{"formula": "bromine adatom layer on (010)-oriented ScSi with Sc/Si surface termination (axes chosen so that c < a < b)", "case": "1.16 nm² cell", "xc": "RPBE//rev-vdW-DF2", "remark": "not checked against measurements; the program warned about an electronic state", "average formation energy per adsorbate with respect to Br2 gas, 7.7 adsorbates/nm² [eV]": -2.05, "average formation energy per adsorbate with respect to Br2 gas, 8.6 adsorbates/nm² [eV]": -1.83}
{"formula": "an adlayer of SiH on Ru(10-15)", "case": "1.35 nm² cell", "xc": "rev-vdW-DF2", "remark": "at best metastable in rev-vdW-DF2", "E_form per adsorbate (mean, 3.0 nm⁻², reference states SiH4(g), H2(g)) [eV]": -2.38, "E_form per adsorbate (mean, 14.8 nm⁻², reference states SiH4(g), H2(g)) [eV]": -1.50}
{"formula": "an adlayer of atomic H on Al-terminated θ-CuAl2(001)", "case": "1.46 nm² cell", "xc": "optB88-vdW//rev-vdW-DF2", "remark": "not checked against measurements; the surface itself rearranges", "average formation energy per adsorbate with respect to H2 gas, 13.7 adsorbates/nm² [eV]": -0.12, "average formation energy per adsorbate with respect to H2 gas, 16.4 adsorbates/nm² [eV]": -0.12, "average formation energy per adsorbate with respect to H2 gas, 24.0 adsorbates/nm² [eV]": -0.07}
{"formula": "an adlayer of iPr-amd on Cu(111)", "case": "1.41 nm² cell, iPr-amd: N,N'-diisopropylacetamidinate", "xc": "r2SCAN+rVV10//rev-vdW-DF2", "remark": "not checked against measurements", "average formation energy per adsorbate at a coverage of 0.7 nm⁻², relative to gas-phase CH4, NH3 and H2 [eV]": 6.56, "average formation energy per adsorbate at a coverage of 1.4 nm⁻², relative to gas-phase CH4, NH3 and H2 [eV]": 6.53, "average formation energy per adsorbate at a coverage of 2.1 nm⁻², relative to gas-phase CH4, NH3 and H2 [eV]": 7.03}
{"formula": "an adlayer of NiCp on Ni/Si-terminated NiSi(111)", "case": "1.54 nm² cell", "xc": "RPBE//rev-vdW-DF2", "remark": "not checked against measurements; at best metastable in rev-vdW-DF2; a forced packing, past saturation; lies above a mixture of thinner and denser layers in rev-vdW-DF2", "average formation energy per adsorbate at a coverage of 4.5 nm⁻², relative to bulk Ni and gas-phase CH4 and H2 [eV]": 6.79}
{"formula": "MeC(NMe)2 adsorbate layer on Rh(111)", "case": "1.57 nm² cell, Me-amd: N,N'-dimethylacetamidinate", "xc": "optB88-vdW//rev-vdW-DF2", "remark": "not checked against measurements; a forced packing, past saturation", "average formation energy per adsorbate at a coverage of 4.5 nm⁻², relative to gas-phase CH4, NH3 and H2 [eV]": 3.94}
{"formula": "an adlayer of atomic O on Al-terminated γ-TiAl(110)", "case": "1.37 nm² cell", "xc": "r2SCAN+rVV10//rev-vdW-DF2", "remark": "not checked against measurements; the surface itself rearranges; may be far too high, as forms that rebuild the surface were set aside; the slab's lower magnetic state isn't used", "average formation energy per adsorbate with respect to O2 gas, 19.0 adsorbates/nm² [eV]": -4.85}
{"formula": "adsorbed layer of iodine atoms on the Si termination of C49-TiSi2(021) (lattice constants a < c < b)", "case": "1.36 nm² cell", "xc": "optB88-vdW//rev-vdW-DF2", "remark": "not checked against measurements", "average formation energy per adsorbate with respect to I2 gas, 0.7 adsorbates/nm² [eV]": -1.67, "average formation energy per adsorbate with respect to I2 gas, 1.5 adsorbates/nm² [eV]": -1.66, "average formation energy per adsorbate with respect to I2 gas, 2.2 adsorbates/nm² [eV]": -1.63, "average formation energy per adsorbate with respect to I2 gas, 2.9 adsorbates/nm² [eV]": -1.56, "average formation energy per adsorbate with respect to I2 gas, 3.7 adsorbates/nm² [eV]": -1.53, "average formation energy per adsorbate with respect to I2 gas, 5.9 adsorbates/nm² [eV]": -1.46}